BaPtBiO<sub>6</sub> [P312, no. 149], nitrogen at the oxygen position (N<sub>O</sub>), 1 in 18 by r2SCAN+SOC => DOS within ~0.4 eV of E<sub>F</sub> 0.387 states/eV per atom
stannite CuZn<sub>2</sub>InS<sub>4</sub>, (100) face, 8.1 Å film by HISS (remark: doubtful: it includes the strain energy of another functional's geometry) => γ<sub>surf</sub> 1.1 J/m2
Mo<sub>2</sub>S<sub>3</sub>Te [C2/m, no. 12], freestanding sheet, 2 layers by HSE06+D3 => calculated min. direct gap 1.889 eV
Nb<sub>2</sub>CoAl<sub>3</sub> [P6<sub>3</sub>/mmc, no. 194] by MS-PBEl (remark: doubtful: it includes the strain energy of another functional's geometry) => formation enthalpy -0.5 eV/atom